DFT results

We ran r2SCAN (on a learned potential's structures, which DFT didn't relax again where its forces were small, with any size correction from that potential's own relaxations) on orthorhombic Ca₂HfO₄ in Pbam and found that its migration barrier for interstitial H along the easiest path is 0.446 eV.
When trigonal Sc₂MoO₆ in P321 (ion: H, by: interstitial, directions: 1) is calculated with r2SCAN (on a learned potential's structures, which DFT didn't relax again where its forces were small, with any size correction from that potential's own relaxations), the migration barrier for interstitial H along the easiest path is 1.099 eV.
When orthorhombic AlPO₄ in Pnma is calculated with r2SCAN+U (on a learned potential's structures, which DFT didn't relax again where its forces were small, with any size correction from that potential's own relaxations), the migration barrier for interstitial H along the easiest path is 0.204 eV.
We ran r2SCAN+U (on a learned potential's structures, which DFT didn't relax again where its forces were small, with any size correction from that potential's own relaxations) on Li3Cr2VO6 in C2/m and found that its migration barrier for interstitial H along the easiest path is 0.415 eV.
When Ga2GeO5 in Pnnm is calculated with r2SCAN (on a learned potential's structures, which DFT didn't relax again where its forces were small, with any size correction from that potential's own relaxations), the migration barrier for interstitial H along the easiest path is 1.141 eV.
When orthorhombic Ba₂Sc₂O₅ in Ima2 (ion: H, by: interstitial, directions: 1) is calculated with r2SCAN (on a learned potential's structures, which DFT didn't relax again where its forces were small, with any size correction from that potential's own relaxations) (remark: here with no correction for the supercell's size), the migration barrier for interstitial H along the easiest path is 0.23 eV.
We ran r2SCAN (on a learned potential's structures, which DFT didn't relax again where its forces were small, with any size correction from that potential's own relaxations) on trigonal ordered Mg₀.₂Zn₀.₈O in P3m1 (remark: here with no correction for the supercell's size) and found that its migration barrier for interstitial H along the easiest path is 0.643 eV.
We ran r2SCAN (on a learned potential's structures, which DFT didn't relax again where its forces were small, with any size correction from that potential's own relaxations) on orthorhombic ScVO₄ in Cmcm (ion: H, by: interstitial, directions: 1) and found that its migration barrier for interstitial H along the easiest path is 0.117 eV.
We ran r2SCAN+U (on a learned potential's structures, which DFT didn't relax again where its forces were small, with any size correction from that potential's own relaxations) on VO₂(B) and found that its migration barrier for interstitial H along the easiest path is 0.881 eV.
We ran r2SCAN (on a learned potential's structures, which DFT didn't relax again where its forces were small, with any size correction from that potential's own relaxations) on Ca2GeO4 in Pnma and found that its migration barrier for interstitial H along the easiest path is 0.39 eV.
When FePO4 in Cmcm (ion: H, by: interstitial, directions: 1) is calculated with r2SCAN (on a learned potential's structures, which DFT didn't relax again where its forces were small, with any size correction from that potential's own relaxations), the migration barrier for interstitial H along the easiest path is 0.146 eV.
We ran r2SCAN (on a learned potential's structures, which DFT didn't relax again where its forces were small, with any size correction from that potential's own relaxations) on orthorhombic BaY₂O₄ in Pnma and found that its migration barrier for interstitial H along the easiest path is 0.435 eV.
We ran r2SCAN (on a learned potential's structures, which DFT didn't relax again where its forces were small, with any size correction from that potential's own relaxations) on monoclinic Pd₅Si in C2/m (ion: H, by: interstitial, directions: 1) and found that its migration barrier for interstitial H along the easiest path is 0.08 eV.
We ran r2SCAN (on a learned potential's structures, which DFT didn't relax again where its forces were small, with any size correction from that potential's own relaxations) on trigonal Ba₂CaO₃ in P-3m1 and found that its migration barrier for interstitial H along the easiest path is 0.366 eV.
We ran r2SCAN+U (on a learned potential's structures, which DFT didn't relax again where its forces were small, with any size correction from that potential's own relaxations) on Na2MnSnO4 in P2/m and found that its migration barrier for interstitial H along the easiest path is 0.347 eV.
When monoclinic Ba₂MoO₃F₄ in Cc is calculated with r2SCAN (on a learned potential's structures, which DFT didn't relax again where its forces were small, with any size correction from that potential's own relaxations), the migration barrier for interstitial H along the easiest path is 0.177 eV.
We ran r2SCAN (on a learned potential's structures, which DFT didn't relax again where its forces were small, with any size correction from that potential's own relaxations) on rhombohedral ordered W₀.₈₇₅Mo₀.₁₂₅ in R-3m (ion: H, by: interstitial, directions: 1) and found that its migration barrier for interstitial H along the easiest path is 0.29 eV.